PET-OMat-S (machine-learned potential) predicts that dilithium peroxide (LiO) in No. 189 (at 9 GPa) has a mean phonon thermal conductivity κph at a temperature of 300 K of 9.447 W/(m K), a phonon thermal conductivity perpendicular to the c-axis at 300 K of 8.457 W/(m K), a c-axis lattice thermal conductivity at 300 K of 11.43 W/(m K) and an average κL at 300 K (isotopically pure) of 9.489 W/(m K).
DFT-PBEsol predicts that ScIrAg6 in No. 225 has a modulus of rigidity (Hill average) of 24.70 GPa, an E_VRH of 69.86 GPa, an elastic modulus C11 of 142.6 GPa, an elastic modulus C12 of 132.3 GPa, an elastic modulus C44 of 59.89 GPa and a Poisson's ratio νH in the Hill approximation of 0.414.